Simulation summary

With HISS, we obtain for a near-interface O vacancy complexed with 2 H atoms at o-HfO2(100)/a-SiO2 (0.7 Å from interface 1, on the orthorhombic HfO2 side) (remark: one site in one model; not checked against measurements) a total binding energy with respect to 2 isolated H atoms (positive = stable), with the charge state held at +1 of 4.70 eV, a total binding energy with respect to 2 isolated H atoms (positive = stable), with the charge state held at 0 of 6.04 eV and a binding energy (positive if bound) relative to 2 free H atoms (Fermi level at the CBM of orthorhombic HfO2) of 6.42 eV.